Computed values

compound & symmetry & system & theory & remark & result \\
\hline
ScN & Fm-3m & (110) surface, 15.9 Å slab, with a stepped cut in a cell of 4.50 × 6.36 Å, for the Sc atom 1.46 Å below the outermost atom & r2SCAN meta-GGA & - & Bader effective charge Q 1.83 e; minimum Sc-N distance 2.085 Å \\
cubic gallium arsenide(1 1 1) slab & F4̄3m, cubic & step-cut slab, t = 19.6 Å, 2D cell parameters 8.02 Å, 8.02 Å and 60°, on one side, As at 0.05 Å inward of the atom nearest the vacuum & r2SCAN meta-GGA & may depend on the slab's thickness & Bader effective charge Q -0.56 e; minimum As-Ga distance 2.398 Å \\